First-principles data

With r2SCAN+rVV10, we obtain for CaSn2F6 (space group P-1) an energy cost of exfoliation per unit area (ΔE_exf) of 21.4 meV/Å², an energy of exfoliation of 37 meV atom⁻¹ and an E_exf (unrelaxed layer) of 25.8 meV/Å². Calculations on the (100) face of scandium rhodium boride Sc2RhB6 (space group Pbam) (outermost layer ScB, subsurface B and, on the other side, outermost layer B, subsurface B and Rh) with DFT-r2SCAN yield an average surface energy of the two slab faces of 2.93 J/m² and an average isotropic surface stress (positive = tensile) of 1.6 N/m. Calculations on a substitutional P impurity at the Si site in HP-clinoenstatite MgSiO3 with r2SCAN with HSE06 band edges yield an E(+1/0) - E_VBM of 4.73 eV and an E_CBM - E(+1/0) of 1.91 eV. With r2SCAN+rVV10, we obtain for a neutral Sb-site vacancy in Sb8Se3S9 (space group P-1) (2i site at (0.11, 0.33, 0.97), Sb-rich conditions) a formation energy of 2.2 eV. With r2SCAN+U, we obtain for the (01-1) face of barium strontium cobalt oxide BaSr3Co4O12 (space group P1) (outermost layer 2 Sr, subsurface 2 O, from the bulk band edges) an electron affinity χ of 3.1 eV. Calculations on the (20-1) face of titanium selenide Ti11Se4 (space group C2/m) (outermost layer TiSe, subsurface TiSe and Ti and, on the other side, outermost layer Ti, subsurface Se) with DFT-r2SCAN yield an average surface energy of the two slab faces of 1.37 J/m² and an average isotropic surface stress (positive = tensile) of 0.6 N/m. Calculations on the (101) face of rubidium ruthenium oxide Rb2RuO4 (space group Pnma) (outermost layer a half-occupied layer of O, subsurface a half-occupied layer of O and RuO2, from the bulk band edges) with DFT-r2SCAN yield an electron affinity χ of 3.4 eV. Calculations on the (010) face of titanium aluminum nitride Ti3AlN (space group Cmcm) (outermost layer a half-occupied layer of Al, subsurface 2 Ti) with DFT-r2SCAN yield a tensile surface stress τ averaged over in-plane directions of 2.4 N/m. Calculations on a substitutional N impurity at the S site in Ge2SiS4 (space group P21/c) (at (0.19, 0.62, 0.71) on a 4e lattice site) with r2SCAN+rVV10 with HSE06 band edges yield an E(0/−1) - E_VBM of 0.90 eV and an E_CBM - E(0/−1) of 2.14 eV. With DFT-r2SCAN, we obtain for the (20-1) face of vanadium sulfide V3S4 (space group C2/m) (outermost layer S, subsurface VS) a vacuum work function of 4.9 eV. With DFT-r2SCAN, we obtain for a hole trapped by its own lattice distortion in alpha-AlF3 a polaron stabilization energy of 1.62 eV, a level position above the VBM of 4.06 eV, a lattice deformation energy of 2.44 eV and a barrier height for site-to-site hopping of 0.11 eV. Calculations on interstitial Li in BiO(IO3) (space group Pca21) (in equilibrium with the phases into which the crystal would decompose) with r2SCAN+rVV10 with HSE06 band edges (remark: further charges may be stable) yield a formation energy at the VBM for charge state +1 of -0.33 eV. With DFT-HSE06, we obtain for YSbF8(001) (space group P21/m) (outermost layer a half-occupied layer of F, subsurface a half-occupied layer of F and Sb, from the bulk band edges) an electron affinity χ of 5.1 eV. With r2SCAN with HSE06 band edges, we obtain for an O-site vacancy in Zr(PO4)F (space group C2/c) (Wyck. 8f, x/a = 0.16, y/b = 0.01, z/c = 0.41) an E(+2/0) - E_VBM of 3.27 eV, an E_CBM - E(+2/0) of 2.86 eV, an E(0/−1) - E_VBM of 5.40 eV and an E_CBM - E(0/−1) of 0.73 eV. With r2SCAN with HSE06 band edges, we obtain for a substitutional Al impurity at the Mg site in Ba2MgSi2O7 (space group C2/c) a photoluminescence linewidth at 300 K for recombination of a valence-band hole with the defect in charge state 0 of 0.58 eV. With RPA+ on HSE06's orbitals, we obtain for V_O-mediated F_O diffusion in zirconium oxide ZrO2 (monoclinic, singly positive) (remark: this method missed its lab check) an E_mig (within the (1 0 0) plane) of 2.62 eV. Calculations on Si on Al's site in BaAl4S7 (space group Pmn21) (site 4b at 0.12 0.67 0.4) with DD-RSH-CAM yield an E(+1/−1) - E_VBM of 3.66 eV and an E_CBM - E(+1/−1) of 1.26 eV. Calculations on a Se-site vacancy in Mg2Zn3SeS4 (space group I-4m2) with r2SCAN with HSE06 band edges (remark: further charges may be stable) yield a number of unpaired electrons per defect of charge +2 of 0.00, a number of unpaired electrons per defect of charge 0 of 0.00 and a number of unpaired electrons per defect of charge -1 of 1. Calculations on Y4N2Te2Se(010) (space group C2/m) (outermost layer Y4N2Te2Se, subsurface Y4N2Te2Se) with DFT-r2SCAN yield a γ_surf of 1.1 J/m². Calculations on a dilute Se solute in ScMn6Sn6 (space group P6/mmm) with DFT-r2SCAN (remark: it replaces Sn; with a chemical potential of -0.03 eV for the replaced atom) yield a dissolution energy from the elemental solute of -0.86 eV. Calculations on a native H interstitial in LiCa7Ge3H3 (space group Pnma) (under the most favorable growth conditions for the defect) with r2SCAN with HSE06 band edges yield a formation energy at the VBM for charge state +1 of 0.17 eV, a formation energy at the VBM for charge state 0 of 0.95 eV and a formation energy at the VBM for charge state -1 of 1.14 eV. Calculations on a dilute B solute on Si's site in Ni3PtSi4 (space group P21/m) with DFT-r2SCAN (remark: with a chemical potential of -0.31 eV for the replaced atom) yield a dissolution energy from the elemental solute of 0.95 eV. With DFT-r2SCAN, we obtain for the (110) surface of MgB4O7 (space group Cmcm) (ending in BO over 3 O) a surface LUMO depth below the bulk conduction band minimum of 1.69 eV and a tensile surface stress τ averaged over in-plane directions of 1.5 N/m. With r2SCAN with HSE06 band edges, we obtain for Zr on the Sr site in strontium zirconium oxide Sr2Zr7O16 (space group R-3) (under the most favorable growth conditions for the defect) (remark: further charges may be stable) a formation energy at the VBM for charge state +2 of -7.22 eV and a formation energy at the VBM for charge state 0 of 1.36 eV. With RPA+ on HSE06's orbitals, we obtain for V_As-mediated Te_As diffusion in gallium arsenide GaAs (zinc-blende, doubly positive) (remark: The guest and the vacancy have formal charges of one sign, so they may repel, and be kept together only by the definition; The lowest form's or the saddle's largest moves, in the smaller cell and then in HSE06, add up to over 0.8 Å, so HSE06's value is less sure; this method missed its lab check) a migration barrier in all three dimensions of 2.75 eV. Calculations on the (001) face of Hf-Nb-In compound Hf2NbIn (space group P4/mmm) (outermost layer In, subsurface Hf and, on the other side, outermost layer Hf, subsurface Nb) with DFT-r2SCAN yield an average surface energy of the two slab faces of 1.53 J/m² and an average isotropic surface stress (positive = tensile) of 2.5 N/m. Calculations on a substitutional F impurity at the O site in Y2(CO3)3 (space group I213) (12b site (0.48, 0, 0.25), under growth conditions most favorable to the defect) with r2SCAN with HSE06 band edges (remark: further charges may be stable) yield a formation energy at the VBM for charge state +1 of -1.48 eV, a formation energy at the VBM for charge state 0 of 3.06 eV and a formation energy at the VBM for charge state -1 of 7.04 eV. With DD-RSH-CAM, we obtain for a substitutional Nb impurity at the Sn site in BiSnSbO6 (space group P312) an E(+1/0) - E_VBM of 3.11 eV and an E_CBM - E(+1/0) of 1.10 eV. With DFT-r2SCAN, we obtain for the (211) surface of Ta2O5 (space group Pmma) (ending in half a plane of O over half a plane of O, half a plane of O and O) an average isotropic surface stress (positive = tensile) of 1.9 N/m. With DFT-r2SCAN, we obtain for the (11-20) face of strontium zinc palladium fluoride SrZnPdF6 (space group P312) (outermost layer F, subsurface F and F, from the bulk band edges) an ionisation energy of 7.4 eV. Calculations on the (01-1) face of indium tin oxide In4Sn3O12 (space group P1) (outermost layer 2 O, subsurface O, O and O, from the bulk band edges) with DFT-r2SCAN yield an ionisation energy of 7.3 eV. Calculations on Cd on the Cu site in wurtzstannite Cu2CdGeS4 (under the most favorable growth conditions for the defect) with r2SCAN with HSE06 band edges yield a formation energy at the VBM for charge state +1 of -0.23 eV and a formation energy at the VBM for charge state 0 of 1.42 eV.